gaseous Ni(OMe), name: methoxonickel; ωB97X-D3(BJ); Hirshfeld charge on Ni 0.30 e; methoxy group Hirshfeld charge q(OMe) -0.30 e; Hirshfeld atomic spin population of nickel 0.89; Hirshfeld ρ<sub>spin</sub>(OCH₃) 0.11
indium-doped wurtzite AlN (41.7% of cation sites), stress-free, one quasi-random Al28In20N48 cell; r²SCAN+rVV10; unit-cell volume per cation site 24.60 Å^3; c/a axial ratio 1.614; mean dimensionless internal parameter, u 0.3793
F⁻ attack on a SiHF<sub>2</sub>-GeH<sub>3</sub> cluster representing SiGe with Si–Ge bond rupture in aqueous medium, 3 further explicit waters, etchant at 1 mol/L, associative path; DLPNO-CCSD(T)/CBS//B3LYP-D4 plus ωB97M-V/SMD solvation (remark: this method missed its lab check; in ωB97M-V/SMD it lies below a neighboring minimum, so is no barrier from that side); ΔG(separated reactants → transition state 2) for forming the Si–O bond at 25 °C 26.2 kJ mol⁻¹; free energy of TS4 (2 hydrogen transfers) relative to the isolated reactants at 25 °C 15.2 kJ mol⁻¹
CF<sub>3</sub>COOH adsorbed on the bare (110) facet of Mo, coverage 0.89 per nm², intact; vdW-DF2; minimum C-Mo distance between adsorbate C and surface Mo 2.27 Å
Pt-site Ru in free-standing 1T-PtS<sub>2</sub> single layer; hybrid DFT (HSE06) (remark: the defect holds the carrier little better than the perfect sheet does; such values missed their lab check); (−/2−) double acceptor level above the valence band 3.11 eV; (−/2−) double acceptor level below the conduction band -0.42 eV; absolute (-1/-2) transition level (vacuum level = 0) -3.90 eV
Ta in Im-3m, neutral lattice vacancy; RPBE on rescaled r²SCAN geometries (remark: not checked against measurements); E<sub>f</sub> 2.88 eV [experiment: Ta (Im-3m): vacancy formation energy 2.8 eV (monovacancy formation enthalpy, positron annihilation)]
fluorinated ZnO(10-10) in the wurtzite structure, 11.9×10¹⁴ F/cm², reaction Zn* + F* + H2(g) → ZnH* + HF(g) at a top Zn atom (originally bonded to 4 F and 1 O), 1.34 nm² cell; RPBE//r²SCAN+rVV10 (remark: not checked against measurements; a state may be metastable; the surface is metastable, as it has a lower form); energy of reaction for ligand uptake 0.73 eV
low-density a-InGaZnO<sub>4</sub> model with ρ = 4.75 g·cm⁻³, In atom (with a share of the trapped electrons; neighbours O at 2.10, 2.14, 2.33 and 2.48 Å; nearest metal Zn at 2.66 Å; 2.98 Å from the defect) at interstitial H (charge -1; as a hydroxyl; nearest metals Zn at 2.5 Å, In at 2.6 Å, Zn at 2.6 Å, In at 3.0 Å and Zn at 3.0 Å); DFT (r2SCAN) (remark: such values missed their lab check, which had only other elements; a learned potential made the glass; it may ionize in a larger cell; metals trap two of the electrons, and in HSE06 such forms are almost never as stable as charge +1); ¹¹⁵In NMR quadrupolar coupling parameter C_Q -323 MHz; EFG asymmetry parameter η 0.62
free pair of neutral lithium and sodium atoms, lowest electronic state found, spin-unrestricted; scalar-relativistic r²SCAN; net number of unpaired spins at a separation of 0.05 Å 2; net number of unpaired spins at a separation of 0.07 Å 2; net number of unpaired spins at a separation of 0.1 Å 0.00; net number of unpaired spins at a separation of 0.125 Å 0.00; net number of unpaired spins at a separation of 0.15 Å 0.00; net number of unpaired spins at a separation of 0.2 Å 2
amorphous In-Ga oxide (In:Ga = 3:1), O atom (bonded to 4 In at 2.13 to 2.32 Å), defect-free, quenched sample 1; r²SCAN with semicore states (remark: such values missed their lab check; a learned potential made the glass); electric quadrupole coupling constant C_Q of the O-17 nucleus -2.00 MHz
Al(CH<sub>3</sub>)<sub>2</sub> on Al/Co-terminated CoAl(110); rev-vdW-DF2 (remark: this method missed its lab check; some starts fell apart, so it may be short-lived); E<sub>form</sub> (ref. Al(s), CH<sub>4</sub>(g), H<sub>2</sub>(g)) -0.07 eV
[Ca(C<sub>2</sub>H<sub>6</sub>O<sub>7</sub>P<sub>2</sub>)(H<sub>2</sub>O)<sub>5</sub>] in aqueous solution, capped trigonal prismatic, singlet, ligand bound by 2 phosphoryl O, protonated at alcohol O and phosphoryl O ×2; ligand, in any protonation state: 1-hydroxyethane-1,1-diphosphonate; ωB97M-V/SMD//B3LYP-D4 with no outer waters; HOMO energy -9.408 eV; LUMO energy (may be a diffuse state) 0.457 eV; solvation free energy (continuum model) -370.9 kJ mol⁻¹; μ 30.00 D
W<sub>5</sub>Si<sub>3</sub> in I4/mcm, antisite mixing between the sublattices, long-range order parameter 0.76, where 1 is ordered and 0 random; r²SCAN on PBEsol geometries; electronic density of states at the Fermi energy, N(E<sub>F</sub>) 0.50 states/(eV atom); energy per atom relative to the perfect crystal 0.149 eV/atom
an isolated pair of neutral Sr and Y atoms, lowest electronic state found; scalar-relativistic r²SCAN; energy separation of the two lowest-lying electronic configurations found at an internuclear distance of 2 Å 0.32 eV; energy separation of the two lowest-lying electronic configurations found at an internuclear distance of 2.2 Å 0.01 eV; energy separation of the two lowest-lying electronic configurations found at an internuclear distance of 2.4 Å 0.16 eV; energy separation of the two lowest-lying electronic configurations found at an internuclear distance of 2.6 Å 0.21 eV; energy separation of the two lowest-lying electronic configurations found at an internuclear distance of 2.8 Å 0.42 eV; energy separation of the two lowest-lying electronic configurations found at an internuclear distance of 3 Å 0.53 eV
the product complex of the gas-phase silylation Rh(hfac)(CO)2 + SiH4 → Rh(SiH3)(CO)2 + Hhfac, singlet; Hhfac: hexafluoroacetylacetone (enol), hfac: hexafluoroacetylacetonate; PW6B95-D3(BJ)//ωB97X-D3(BJ) (remark: not checked against measurements); enthalpy change from the free reactants at 298 K 40.4 kJ mol⁻¹
180° DW on (10-10) in wurtzite-type Al<sub>0.630</sub>Sc<sub>0.370</sub>N, the zigzag inversion boundary IDB*, one random arrangement of 216 sites; r²SCAN+rVV10; a (single domain) 3.285 Å; single-domain lattice constant c 4.975 Å